First-principles data

formula	symmetry	functional	ΔH_mix relative to AlN (F-43m) and ScN (F-43m) [meV/atom]
ScAlN2	P-4m2	r²SCAN0	121.8